First-principles data

PBE0-D3(BJ)/SMD//B3LYP-D4 predicts that aqueous Sn–N bond cleavage by H2O2 (O–O bond intact) in the SnF3-NHSn(OH)3 cluster model of an oxidized tin nitride surface (with 3 extra explicit water molecules and 1 M etchant, route where the new group first attaches to the metal) (remark: this method missed its lab check; includes the metal's uptake of water; the metal may hold too few waters; forms with a further bridge, which can be much lower, were left out) has a Gibbs energy of the reactant complex relative to the separated reactants (25 °C) of -153.3 kJ/mol, a Gibbs energy of the first transition state relative to the separated reactants (Sn-O forms, 25 °C) of -106.2 kJ/mol, a Gibbs energy of the first intermediate relative to the separated reactants (with the bond whole and a new group other than water on the metal, 25 °C) of -150.3 kJ/mol, a Gibbs energy of the second transition state relative to the separated reactants (H transfer, 25 °C) of -142.5 kJ/mol, a Gibbs energy of the second intermediate relative to the separated reactants (with the bond whole and a new group other than water on the metal, 25 °C) of -145.9 kJ/mol and a Gibbs energy of the third transition state relative to the separated reactants (Sn-N breaks, 25 °C) of -68.3 kJ/mol.

LC-ωPBE-D3(BJ)/SMD//B3LYP-D4 gives the aqueous cleavage of the Ti-O bond of Ti(OH)3-OTi(OH)3 (a cluster model of TiO2) by HF (no further explicit waters, etchant at 1 mol/L, a path on which the metal first binds the new group) (remark: this method missed its lab check; includes the metal's uptake of water; the metal may hold too few waters; forms with a further bridge, which can be much lower, were left out) a Gibbs energy of the reactant complex relative to the separated reactants (25 °C) of -8.9 kJ/mol, a Gibbs energy of the first transition state relative to the separated reactants (Ti-F forms and H transfer, 25 °C) of 0.1 kJ/mol, a Gibbs energy of the first intermediate relative to the separated reactants (with the bond whole and a new group other than water on the metal, 25 °C) of -44.9 kJ/mol, a Gibbs energy of the second transition state relative to the separated reactants (2 H transfers, 25 °C) of 17.6 kJ/mol, a Gibbs energy of the second intermediate relative to the separated reactants (with the bond whole and a new group other than water on the metal, 25 °C) of -11.4 kJ/mol and a Gibbs energy of the third transition state relative to the separated reactants (Ti-O breaks, 25 °C) of -3.9 kJ/mol.

PBE0-D3(BJ)/SMD//B3LYP-D4 predicts that the reaction of HCl with the hafnium silicate model compound Hf(OSiH3)2(OH)-OSiH3 to break the Hf–O bond under aqueous conditions (route starting with metal binding of the new group, in 1 M pre-associated etchant with 3 extra explicit solvent waters) (remark: this method missed its lab check; includes the metal's uptake of water; the metal may hold too few waters; forms with a further bridge, which can be much lower, were left out) has a Gibbs energy of the reactant complex relative to the separated reactants (25 °C) of -69.9 kJ/mol, a Gibbs energy of the first transition state relative to the separated reactants (Hf-Cl forms, 25 °C) of -18.5 kJ/mol, a Gibbs energy of the first intermediate relative to the separated reactants (with the bond whole and a new group other than water on the metal, 25 °C) of -66.8 kJ/mol, a Gibbs energy of the second transition state relative to the separated reactants (2 H transfers, 25 °C) of -28.6 kJ/mol, a Gibbs energy of the second intermediate relative to the separated reactants (with the bond whole and a new group other than water on the metal, 25 °C) of -31.1 kJ/mol and a Gibbs energy of the third transition state relative to the separated reactants (Hf-O breaks, 25 °C) of 4.5 kJ/mol.

LC-ωPBE-D3(BJ)/SMD//B3LYP-D4 gives Si-Ge bond breaking by HF(aq) in SiGe modeled as a Si(GeH3)(SiH3)(OH)-GeH3 cluster (extra explicit waters: 3, etchant: 1 M, mechanism: associative) (remark: this method missed its lab check) a Gibbs energy of the reactant complex relative to the separated reactants (25 °C) of 17.7 kJ/mol, a Gibbs energy of the first intermediate relative to the separated reactants (adduct, 25 °C) of 63.8 kJ/mol, a Gibbs energy of the second transition state relative to the separated reactants (Si-Ge breaks, 25 °C) of 92.5 kJ/mol, a Gibbs energy of the second intermediate relative to the separated reactants (with the bond broken and a new group on the center, 25 °C) of 76.4 kJ/mol, a Gibbs energy of the third transition state relative to the separated reactants (2 H transfers, 25 °C) of 75.1 kJ/mol and a Gibbs energy of the product complex relative to the separated reactants (25 °C) of -62.0 kJ/mol.

LC-ωPBE-D3(BJ)/SMD//B3LYP-D4 predicts that Si–N scission by 2 HF(aq) in the Si(CH3)(OH)2-NHSiH3 cluster representing SiCN (explicit solvation by 3 extra waters, 1 molar etchant in preassociated form, associative channel) (remark: this method missed its lab check) has a Gibbs energy of the reactant complex relative to the separated reactants (25 °C) of 18.6 kJ/mol, a Gibbs energy of the first transition state relative to the separated reactants (Si-F forms, 25 °C) of 40.8 kJ/mol, a Gibbs energy of the intermediate relative to the separated reactants (adduct, 25 °C) of 3.6 kJ/mol, a Gibbs energy of the second transition state relative to the separated reactants (Si-N breaks, 25 °C) of 11.9 kJ/mol and a Gibbs energy of the product complex relative to the separated reactants (25 °C) of -41.2 kJ/mol.

ωB97M-V/C-PCM//B3LYP-D4 predicts that Ta-O cleavage by aqueous acetic acid in a TaO(OH)2-OTaO(OH)2 cluster representing Ta2O5 (with 3 extra explicit water molecules and 1 M etchant, route where the new group first attaches to the metal) (remark: this method missed its lab check; includes the metal's uptake of water; the metal may hold too few waters; forms with a further bridge, which can be much lower, were left out) has a Gibbs energy of the reactant complex relative to the separated reactants (25 °C) of -107.5 kJ/mol and a Gibbs energy of the third intermediate relative to the separated reactants (with the bond whole and a new group other than water on the metal, 25 °C) of -88.1 kJ/mol.

ωB97M-V/SMD//B3LYP-D4 gives the aqueous hydrolysis of the germanium model compound Ge(OH)2F-GeH3 at the Ge-Ge bond (associative pathway in pure water, 3 extra explicit H2O) (remark: this method missed its lab check) a Gibbs energy of the reactant complex relative to the separated reactants (25 °C) of 18.0 kJ/mol, a Gibbs energy of the first transition state relative to the separated reactants (Ge-O forms and 2 H transfers, 25 °C) of 63.9 kJ/mol, a Gibbs energy of the first intermediate relative to the separated reactants (adduct, 25 °C) of 58.7 kJ/mol, a Gibbs energy of the second transition state relative to the separated reactants (Ge-Ge breaks, 25 °C) of 163.6 kJ/mol and a Gibbs energy of the second intermediate relative to the separated reactants (with the bond broken and a new group on the center, 25 °C) of 159.0 kJ/mol.

DLPNO-CCSD(T)/CBS//B3LYP-D4 plus ωB97M-V/SMD solvation gives the aqueous cleavage of the Si-O bond of Si(SiH3)3-OH (a cluster model of silicon) by F⁻ (3 further explicit waters, etchant at 1 mol/L, associative path) (remark: this method missed its lab check) a Gibbs energy of the reactant complex relative to the separated reactants (25 °C) of 19.5 kJ/mol and a Gibbs energy of the product complex relative to the separated reactants (25 °C) of 93.7 kJ/mol.

ωB97M-V/SMD//B3LYP-D4 gives the aqueous cleavage of the Si-B bond of SiF3-BH3⁻ (a cluster model of boron-doped silicon) by HF (extra explicit waters: 3, etchant: 1 M, mechanism: associative) (remark: this method missed its lab check) a Gibbs energy of the reactant complex relative to the separated reactants (25 °C) of 31.8 kJ/mol, a Gibbs energy of the first intermediate relative to the separated reactants (adduct, 25 °C) of 77.7 kJ/mol, a Gibbs energy of the second transition state relative to the separated reactants (H transfer, 25 °C) of 120.6 kJ/mol, a Gibbs energy of the second intermediate relative to the separated reactants (adduct, 25 °C) of -8.5 kJ/mol, a Gibbs energy of the third transition state relative to the separated reactants (Si-B breaks, 25 °C) of 18.1 kJ/mol and a Gibbs energy of the product complex relative to the separated reactants (25 °C) of -47.4 kJ/mol.

r²SCAN-D4/SMD//B3LYP-D4 predicts that the aqueous cleavage of the Si-O bond of Si(OH)2F-OSi(OH)3 (a cluster model of SiO2) by acid hydrolysis with H3O⁺ (6 further explicit waters, etchant at 1 mol/L, associative path) (remark: this method missed its lab check; probably too high, as the hydronium must stay beside the bond) has a Gibbs energy of the reactant complex relative to the separated reactants (25 °C) of 1.4 kJ/mol, a Gibbs energy of the first transition state relative to the separated reactants (Si-O forms and H transfer, 25 °C) of 41.2 kJ/mol, a Gibbs energy of the first intermediate relative to the separated reactants (adduct, 25 °C) of 37.2 kJ/mol, a Gibbs energy of the second transition state relative to the separated reactants (H transfer, 25 °C) of 44.7 kJ/mol, a Gibbs energy of the second intermediate relative to the separated reactants (adduct, 25 °C) of 46.9 kJ/mol and a Gibbs energy of the third transition state relative to the separated reactants (Si-O breaks, 25 °C) of 52.1 kJ/mol.

DLPNO-CCSD(T)/CBS//B3LYP-D4 plus ωB97M-V/SMD solvation predicts that the aqueous oxidation of the Si-B bond of SiH2(OH)-BH3⁻ (a cluster model of boron-doped silicon) by H2O2 with NH3 (3 further explicit waters, etchant at 1 mol/L, its parts already together, one-step oxidation) (remark: this method missed its lab check) has a Gibbs energy of the reactant complex relative to the separated reactants (25 °C) of 22.9 kJ/mol, a Gibbs energy of the transition state relative to the separated reactants (Si-O forms, B-O forms, Si-B breaks and O-O breaks, 25 °C) of 99.0 kJ/mol and a Gibbs energy of the product complex relative to the separated reactants (25 °C) of -474.3 kJ/mol.

ωB97M-V/C-PCM//B3LYP-D4 gives Si-Ge bond oxidation in an aqueous medium with HO2⁻ as the oxidant (SiGe represented by a SiH2(GeH3)-GeH3 cluster) (with 1 more explicit water and 1 M etchant, oxidation over multiple steps) (remark: this method missed its lab check; with so few waters the separated reactants lie too high, so the etchant seems too reactive) a Gibbs energy of the reactant complex relative to the separated reactants (25 °C) of 36.5 kJ/mol, a Gibbs energy of the first transition state relative to the separated reactants (Si-O forms, 25 °C) of 21.9 kJ/mol, a Gibbs energy of the intermediate relative to the separated reactants (adduct, 25 °C) of -18.3 kJ/mol, a Gibbs energy of the second transition state relative to the separated reactants (Ge-O forms, Si-Ge breaks and O-O breaks, 25 °C) of 16.8 kJ/mol and a Gibbs energy of the product complex relative to the separated reactants (25 °C) of -427.9 kJ/mol.